Computed values

Within GGA-PBEsol, the Co-doped Σ3 (111)[1-10] coherent twin grain boundary of fcc Ir (substitutional (Ir replaced), solute loading 3.12 atoms per nm²) is found to have a magnetic moment at the Co solute site of 1.47 μB.